Simulation summary

Formula	Case	Theory	Remark	¹⁷O C_Q [MHz]	η_Q
InGaZnO4 (amorphous)	O atom (bonded to 1 In and 2 Ga; 3.88 Å from the defect) at interstitial H (charge -1; as a hydroxyl; nearest metals In at 2.5 Å, Ga at 2.6 Å, Ga at 2.7 Å, In at 2.8 Å and Ga at 2.9 Å)	r2SCAN	such values missed their lab check; a learned potential made the glass; metals trap two of the electrons, and in HSE06 such forms are almost never as stable as charge +1	5.96	0.46